Calculations on Ba₂Y(BO₃)₂Cl (P2₁/m) with HSE06 yield a computed minimum direct energy gap of 5.91 eV and a computed SOC-corrected band gap of 5.81 eV. Calculations on SrLaO₂(O₂) (Cm) with HSE06 yield a computed minimum direct energy gap of 1.96 eV and a computed SOC-corrected band gap of 1.63 eV.